Simulation summary

Cu2 Ge1 Mg1 Se4 (space group No. 121)
functional: r2SCAN meta-GGA
net spin moment: 0.00 μ_B/atom

Au1 C2 V3 (space group No. 164)
functional: r2SCAN meta-GGA
net spin moment: 0.00 μ_B/atom